First-principles data

Cu$_{2}$CdSnO$_{4}$ [P$\bar{3}$m1], (11$\bar{2}$0) in-plane biaxial strain of +1.6%, no out-of-plane cell relaxation by LDA → calculated band gap 0.00 eV
Li$_{18}$Ga$_{5}$Si$_{3}$ [P3m1] by PBE → volume 16.1 Å³ per atom
double perovskite Sr$_{2}$GaTaO$_{6}$ [Fm$\bar{3}$m] by HSE06@PBE → calculated band gap 5.87 eV
LaLuAl$_{2}$O$_{6}$ [Pmma], Pmma ordered phase, 67% dissimilar pairs by MACE-MPA-0 (machine-learned potential) → formation energy -3.43 eV per atom